Calculations on a missing O atom with added N near the SiO2/Si(001) interface (model 3) (0.3 Å into the Si from interface 1) with r²SCAN (remark: one site in one model; shallow levels aren't counted; includes a wider rearrangement of the stack; its depth differs with its charge) yield a stable defect charge at E_F − E_V = 0, with E_V that of Si of 1 e and a charge state of lowest formation energy at the Si conduction band minimum of -1 e.